MgAg4Au (space group C2/m) | r²SCAN | magnesium electric field gradient (V_zz): -0.25 ×10²¹ V/m² | EFG asymmetry parameter η at the Mg site: 0.70 | Mg quadrupolar coupling magnitude: 1.22 MHz | highest NQR transition frequency for Mg: 0.338 MHz
hexagonal ScCuZn (space group P6̄m2, #187) | r²SCAN | scandium electric field gradient (V_zz): -1.12 ×10²¹ V/m² | EFG asymmetry parameter η at the Sc site: 0.00 | Sc quadrupolar coupling magnitude: 5.96 MHz | highest NQR transition frequency for Sc: 1.28 MHz | copper electric field gradient (V_zz): 6.67 ×10²¹ V/m² | EFG asymmetry parameter η at the Cu site: 0.00
monoclinic Y₂Sc₃Cu₂ (space group C2/m, #12) | r²SCAN | yttrium electric field gradient (V_zz): -5.16 ×10²¹ V/m² | EFG asymmetry parameter η at the Y site: 0.23 | copper electric field gradient (V_zz): -4.11 ×10²¹ V/m² | EFG asymmetry parameter η at the Cu site: 0.86 | Cu quadrupolar coupling magnitude: 21.9 MHz | highest NQR transition frequency for Cu: 12.2 MHz
tetragonal BaRuGe (space group P4/nmm, #129) | r2SCAN+rVV10 | barium electric field gradient (V_zz): -1.16 ×10²¹ V/m² | EFG asymmetry parameter η at the Ba site: 0.00 | Ba quadrupolar coupling magnitude: 6.62 MHz | highest NQR transition frequency for Ba: 3.31 MHz | ruthenium electric field gradient (V_zz): 7.47 ×10²¹ V/m² | EFG asymmetry parameter η at the Ru site: 0.00
tetragonal CrNi₉Si₂ (space group P4/mmm, #123) | r²SCAN | chromium electric field gradient (V_zz): 2.08 ×10²¹ V/m² | EFG asymmetry parameter η at the Cr site: 0.00 | Cr quadrupolar coupling magnitude: 7.55 MHz | highest NQR transition frequency for Cr: 3.77 MHz | silicon electric field gradient (V_zz): -0.02 ×10²¹ V/m²
tetragonal CaZn₆Ge₂ (space group P4/mmm, #123) | r²SCAN | calcium electric field gradient (V_zz): 0.97 ×10²¹ V/m² | EFG asymmetry parameter η at the Ca site: 0.00 | Ca quadrupolar coupling magnitude: 0.959 MHz | highest NQR transition frequency for Ca: 0.205 MHz | germanium electric field gradient (V_zz): 9.67 ×10²¹ V/m² | EFG asymmetry parameter η at the Ge site: 0.00
SrMn4F12 (space group Im-3m) | r2SCAN+U | strontium electric field gradient (V_zz): 0.00 ×10²¹ V/m² | manganese electric field gradient (V_zz): -1.51 ×10²¹ V/m² | EFG asymmetry parameter η at the Mn site: 0.00 | Mn quadrupolar coupling magnitude: 12.0 MHz | highest NQR transition frequency for Mn: 3.61 MHz | fluorine electric field gradient (V_zz): 11.3 ×10²¹ V/m²
Y2Co2B2C (space group C2/m) | r²SCAN | boron electric field gradient (V_zz): 1.08 ×10²¹ V/m² | EFG asymmetry parameter η at the B site: 0.72 | B quadrupolar coupling magnitude: 1.06 MHz | highest NQR transition frequency for B: 0.575 MHz | carbon electric field gradient (V_zz): -2.07 ×10²¹ V/m² | EFG asymmetry parameter η at the C site: 0.33